| formula | space group | theory | remark | heat of formation [eV per atom] |
|---|---|---|---|---|
| CsBrF2 | R-3m | PBEsol | - | -1.85 |
| VGaO3 | P6_3/mmc | LDA | doubtful: it includes the strain energy of another functional's geometry | -2.26 |